Computed values

bond scission of adsorbed SiHF2 that gives SiHF* and F* on tungsten (110) by RPBE//rev-vdW-DF2 -> Ea from the adsorbed reactant 0.30 eV
surface reaction P2* → 2 P* over the Si-terminated (10-12) plane of TaSi2 by RPBE//rev-vdW-DF2 (remark: the surface itself rearranges) -> Ea from the adsorbed reactant 0.55 eV
dissociation of Ta(NH)F2* into Ta(NH)F* and F* on N-terminated ε-TaN(10-11) by optB88-vdW//rev-vdW-DF2 (remark: the same calculation in rev-vdW-DF2 missed its lab check; an earlier saddle may be higher) -> Ea from the adsorbed reactant 0.66 eV
reaction CH3* → CH2* + H* on Al/Ni-terminated NiAl(110) precovered with 5.3 CH3 per nm², simulation cell of 0.94 nm² in the surface plane by RPBE//rev-vdW-DF2 -> Ea from the adsorbed reactant 1.03 eV, transition-state energy relative to the separately adsorbed products 0.69 eV, transition-state energy relative to that on the clean surface, both referenced to the gas phase 0.08 eV
reaction SiH2Cl2* → SiH2Cl* + Cl* on Ru/Si-terminated CsCl-type RuSi(110) by r2SCAN+rVV10//rev-vdW-DF2 (remark: the same calculation in rev-vdW-DF2 missed its lab check; it probably has a faster way to split) -> Ea from the adsorbed reactant 1.03 eV, transition-state energy relative to the gas-phase reactant -0.86 eV
loss of one H atom from adsorbed AlH3Cl to the surface, forming AlH2Cl* and H*, on Al-terminated Al3Ti(110) by rev-vdW-DF2 (remark: this method missed its lab check; the saddle is mainly another motion than the bond's breaking) -> Ea from the adsorbed reactant 0.16 eV
surface reaction SiH3OC(CH3)(CHC(CH3)(O))_ads → acac_ads + SiH3_ads on Co(0001), acac: acetylacetonate by RPBE//rev-vdW-DF2 (remark: a lower, chelated state may have been missed; the path may rise further; it probably has a faster way to split; only an estimate, as no saddle converged; further bonds break past the saddle; the reactant is unbound in this method, so this means little; the top lies below the separated reactants or products) -> Ea from the adsorbed reactant -0.36 eV
reaction Ti(N(CH3)2)2(NH2)Cl* → Ti(N(CH3)2)2(HCl)(NH)* on N/Ti-terminated TiN(100) by r2SCAN+rVV10//rev-vdW-DF2 (remark: the same calculation in rev-vdW-DF2 missed its lab check) -> Ea from the adsorbed reactant 2.75 eV
CH2CH* → CH2* + CH* step on the Al-terminated (110) facet of γ-TiAl by rev-vdW-DF2 (remark: this method missed its lab check) -> Ea from the adsorbed reactant 0.87 eV
dissociation step *Si2 → 2 *Si on the (110) facet of CoAl terminated by both Al and Co by r2SCAN+rVV10//rev-vdW-DF2 (remark: the same calculation in rev-vdW-DF2 missed its lab check; the slab's lower magnetic state isn't used) -> Ea from the adsorbed reactant 0.62 eV
the reaction cyclo[CH(SiCl)CHCHCHCH]* → cyclo[CH(Si)CHCHCHCH]* + Cl* on Si-terminated CoSi2(111) by optB88-vdW//rev-vdW-DF2 (remark: the same calculation in rev-vdW-DF2 missed its lab check) -> Ea from the adsorbed reactant 0.70 eV
the reaction SiH3SiH2* → SiH3* + SiH2* on Si-terminated Mo3Si(110) by RPBE//rev-vdW-DF2 (remark: an adsorbate has partly split) -> Ea from the adsorbed reactant 0.42 eV